DFT results

| Formula | Symmetry | Functional | θD^el [K] |
|---|---|---|---|
| LaRhSi₂ | #11 | PBEsol | 373.6 |
| Al₃As₄B | #8 | GAM | 432.1 |